With r²SCAN+rVV10, we obtain for a surface N atom (bonded to H and 2 Si, and to In of the adsorbate; 0.8 Å below the adsorbate-free surface's top heavy atom) beside reacted InMe3 (split into C2H6In (on N) and CH3 (on Si)) on a-Si₃N₄ with 4.3 NH₂ sites and 4.3 NH sites per nm² of surface (adsorption density 0.86 nm⁻²) (remark: one small patch, and a learned potential made the glass; the surface is metastable, as it has a lower form; other products may be lower) an internuclear distance of the nitrogen-hydrogen bond of 1.02 Å, a smallest bond length d(N–Si) of 1.77 Å, a longest N-Si bond distance of 1.86 Å and a substrate–adsorbate bond distance d(N–In) of 2.27 Å.
With r²SCAN+rVV10, we obtain for an N atom (in C12H34HfN4; bonded to H, 2 C and Hf; donating an H bond to O; N-C 1.48 Å, N-Hf 2.30 Å) of reacted Hf(NEtMe)4 (turned into C12H34HfN4 (with H2 from the slab, on O)) on hydroxylated α-cristobalite SiO₂(101) (single silanols, 4.9 OH/nm²) (adsorption density 0.61 nm⁻²) (remark: other products may be lower) an internuclear distance of the nitrogen-hydrogen bond of 1.06 Å, a hydrogen-bond distance from the donated H to the O acceptor of 1.64 Å and a Δz above the uppermost heavy atom of the adsorbate-free surface of 1.8 Å.